DFT results

| compound | system | method | remark | result |
|---|---|---|---|---|
| Sn in place of one Ti atom 1.0 Å below the Si-terminated C54-TiSi2(111) surface | axes a < b < c, Sn relaxes off the site | r2SCAN+rVV10 on rescaled rev-vdW-DF2 geometries | the same calculation in rev-vdW-DF2 missed its lab check on pure metals; the clean surface is partly reconstructed | substitutional defect formation energy with chemical potentials from solid α-Sn and solid Ti 2.19 eV; segregation energy relative to the equivalent site 4.7 Å below the surface (negative if this site is favored) -2.73 eV |
| Si_Co antisite 0.9 Å below the Co/Si-terminated CoSi(100) surface | Si does not stay on-site when relaxed | r2SCAN+rVV10 on rescaled rev-vdW-DF2 geometries | the same calculation in rev-vdW-DF2 missed its lab check on pure metals; the slab may have a lower magnetic state; the clean slab may be magnetic | Si_Co defect formation energy (μ_Si from solid Si, μ_Co from ferromagnetic bulk Co) 0.78 eV |
| one Ge atom in Mo(111) (substitutional site, top surface layer) | - | r2SCAN+rVV10 on rescaled rev-vdW-DF2 geometries | the same calculation in rev-vdW-DF2 missed its lab check on pure metals | reaction energy ΔE for host + Ge(s) → Ge-substituted host + Mo(s) -1.84 eV; segregation energy relative to the equivalent site 5.2 Å below the surface (negative if this site is favored) -2.23 eV |
| zinc incorporated at one Si lattice site 1.4 Å beneath the NiSi2(111) surface (Si-terminated) | - | r2SCAN+rVV10 on rescaled rev-vdW-DF2 geometries | the same calculation in rev-vdW-DF2 missed its lab check on pure metals | reaction energy ΔE for host + Zn(s) → Zn-substituted host + Si(s) 0.13 eV; segregation energy relative to the equivalent site 4.6 Å below the surface (negative if this site is favored) 0.54 eV |
| Ru(10-10) slab with a single N-for-Ru substitution at 4.6 Å depth | N does not stay on-site when relaxed | RPBE on rescaled rev-vdW-DF2 geometries | the same calculation in rev-vdW-DF2 missed its lab check on pure metals | ΔE_sub (N from NH3(g) − 3/2 H2(g), Ru to Ru(s)) 4.31 eV |
| Ga replacing one Ni atom at a depth of 0.7 Å in Ni-terminated δ-Ni2Si(100) | shortest axis b, longest axis c, gallium relaxes out of the lattice site | BEEF-vdW on rescaled rev-vdW-DF2 geometries | the same calculation in rev-vdW-DF2 missed its lab check on pure metals; the clean slab may be magnetic | Ga_Ni defect formation energy with chemical potentials from gas-phase GaH3 minus 3/2 H2 for Ga and the ferromagnetic elemental solid for Ni -1.39 eV |
| O in place of one Si atom in the top plane of the Si-terminated MnP-type RhSi(011) surface | shortest axis b, longest axis c, oxygen relaxes out of the lattice site | BEEF-vdW on rescaled rev-vdW-DF2 geometries | the same calculation in rev-vdW-DF2 missed its lab check on pure metals | substitution energy of O for Si (O referenced to gas-phase H2O minus H2, Si to solid Si) 2.11 eV; segregation energy relative to the equivalent site 4.2 Å below the surface (negative if this site is favored) -1.61 eV |
| Ga in place of one Ni atom 2.0 Å below the ferromagnetic Ni(111) surface | - | rev-vdW-DF2 | this method missed its lab check on pure metals | Ga_Ni defect formation energy with chemical potentials from gas-phase GaH3 minus 3/2 H2 for Ga and the ferromagnetic elemental solid for Ni -2.52 eV; segregation energy relative to the equivalent site 4.0 Å below the surface (negative if this site is favored) -0.06 eV |
| one Ge atom filling a single Al vacancy 4.4 Å beneath the Al/Ir-terminated (110) facet of IrAl | - | BEEF-vdW on rescaled rev-vdW-DF2 geometries | the same calculation in rev-vdW-DF2 missed its lab check on pure metals | reaction energy ΔE for host + Ge(s) → Ge-substituted host + Al(s) 2.14 eV |
| Cu(110) slab with a single In-for-Cu substitution at 3.7 Å depth | - | r2SCAN+rVV10 on rescaled rev-vdW-DF2 geometries | the same calculation in rev-vdW-DF2 missed its lab check on pure metals | ΔE_sub (In from InH3(g) − 3/2 H2(g), Cu to Cu(s)) -1.68 eV |
| Mo on Ru's site in amorphous Ru50Zr50 | mean over sites | PBEsol on r2SCAN geometries | not checked against measurements; a learned potential made the glass | formation energy of the substitutional atom, bulk Mo and Ru references 1.18 eV |
| P in place of one Ta atom 0.9 Å below the N-terminated ε-TaN(10-11) surface | P relaxes off the site | r2SCAN+rVV10 on rescaled rev-vdW-DF2 geometries | the same calculation in rev-vdW-DF2 missed its lab check on pure metals; metastable, as a structure with a displaced host atom lies lower | ΔE_sub (P from PH3(g) − 3/2 H2(g), Ta to Ta(s)) 2.25 eV; segregation energy relative to the equivalent site 3.3 Å below the surface (negative if this site is favored) -1.97 eV |
| hafnium incorporated at one Al lattice site 1.1 Å beneath the Al3Ti(110) surface (Al-terminated) | - | RPBE on rescaled rev-vdW-DF2 geometries | the same calculation in rev-vdW-DF2 missed its lab check on pure metals | reaction energy ΔE for host + Hf(s) → Hf-substituted host + Al(s) 0.50 eV; segregation energy relative to the equivalent site 4.0 Å below the surface (negative if this site is favored) 0.00 eV |
| Zn in place of one Al atom in the top plane of the Al(111) surface | - | RPBE on rescaled rev-vdW-DF2 geometries | the same calculation in rev-vdW-DF2 missed its lab check on pure metals | reaction energy ΔE for host + Zn(s) → Zn-substituted host + Al(s) -0.03 eV; segregation energy relative to the equivalent site 4.7 Å below the surface (negative if this site is favored) -0.15 eV |
| one titanium atom incorporated on the ruthenium sublattice of RuAl at 2.1 Å below the Al/Ru-terminated (110) face | - | r2SCAN+rVV10 on rescaled rev-vdW-DF2 geometries | the same calculation in rev-vdW-DF2 missed its lab check on pure metals; the slab may have a lower magnetic state | reaction energy ΔE for host + Ti(s) → Ti-substituted host + Ru(s) -1.07 eV; segregation energy relative to the equivalent site 4.2 Å below the surface (negative if this site is favored) -0.94 eV |
| W(110) slab with a single Cl-for-W substitution at 4.4 Å depth | - | RPBE on rescaled rev-vdW-DF2 geometries | the same calculation in rev-vdW-DF2 missed its lab check on pure metals | substitution energy ΔE_sub (Cl source: HCl gas minus 0.5 H2, W sink: solid W) 5.49 eV |